First-principles data

crystal & case & method & remark & density of atomic contacts across the interface between film-side N and electrode-side Ti [per nm²] & length of the shortest contact between nitrogen in the film and titanium in the electrode [Å] & average N–Ti contact length (N in the film, Ti in the electrode) [Å] & density of atomic contacts across the interface between film-side Al and electrode-side Ti [per nm²] & length of the shortest contact between aluminum in the film and titanium in the electrode [Å] & average Al–Ti contact length (Al in the film, Ti in the electrode) [Å] \\
\hline
(0001)-oriented wurtzite Al0.67Sc0.33N between short-circuited titanium-terminated TiN(111) electrodes & 8 cation planes thick, ordered alloy with zigzag chains of the rarer cation, rock-salt TiN strained to fit the film, single domain, with Al in place of the metal of the electrode's first plane at its top interface, polarized toward the top interface, at the interface that the polarization points away from & r2SCAN+rVV10 & not checked against measurements; the electrode is strained by up to 5.6% & 25.3 & 2.23 & 2.29 & 14.5 & 2.61 & 2.87 \\